Computed values

intermetallic V3Cr2Ni (space group P4/mmm) by r2SCAN => magnetisation 0.14 T, spin polarisation at Fermi level 61 %
Sc3Mg3Ag2 (space group Pmmm) by r2SCAN => width of hyperbolic range 0.00 eV, mean interband ε2 from 800 to 2500 nm 30
intermetallic In2Sn2Bi3 (space group Cmmm) by r2SCAN+rVV10 => nearest neighbours (Sn–Bi) 3.14 Å, nearest neighbours (Bi–Bi) 3.17 Å, nearest neighbours (In–Sn) 3.25 Å
PbInS2Cl (space group P21/m) by r2SCAN+rVV10 => hole mass (along b) 0.22 m_e, hole mass (along c) 3.4 m_e, hole mass (normal to the bc plane) 8.2 m_e
ScMgPt2Ga4 (space group Amm2) by r2SCAN => nearest neighbours (Pt–Ga) 2.55 Å, nearest neighbours (Mg–Pt) 2.74 Å, nearest neighbours (Sc–Pt) 2.74 Å
LiLu(CN2)2 (space group Pbcn) by r2SCAN => electrons per atom (filled shells, Lu 5d) 1.3, band centre from the valence band top (filled shells, Lu 5d) -4.28 eV, electrons per atom (filled shells, Lu 4f) 14, band centre from the valence band top (filled shells, Lu 4f) -2.95 eV, electrons per atom (filled shells, C 2p) 1.9, band centre from the valence band top (filled shells, C 2p) -4.94 eV
VW4Mo2 (space group P-1) by r2SCAN => mean Bader basin volume (V) 10.7 Å³, mean Bader basin volume (W) 16.7 Å³, mean Bader basin volume (Mo) 15.4 Å³
intermetallic LaCo2Al9 (space group I41/amd) by r2SCAN => energy of formation -0.4 eV per atom